Computed values

Compound; Space group; System; Method; Result
LaAu3Sc4O12; Im-3; holes; HSE06 with spin–orbit coupling; "Seebeck coefficient at 600 K (doping 1e+18 per cm³) 801 μV/K; Seebeck coefficient at 600 K (doping 1e+19 per cm³) 602 μV/K; Seebeck coefficient at 600 K (doping 1e+20 per cm³) 404 μV/K; Seebeck coefficient at 600 K (doping 1e+21 per cm³) 204 μV/K"
Au4CaGa4; P42/nmc, No. 137; -; r2SCAN; "quadrupole coupling size (Au) 171 MHz; highest NQR line (Au) 86.0 MHz"
AuCrO2; R-3m, No. 166; 197Au Mössbauer parameters; r2SCAN; "quadrupole splitting (Au) -2.02 mm/s; field gradient Vzz (Au) -19.0 ×10²¹ V/m²; field gradient's asymmetry (Au) 0.00"
AlSiP; R3m; -; HSE06 with spin–orbit coupling; undoped Seebeck coefficient with scattering by density of states (900 K) 29 μV/K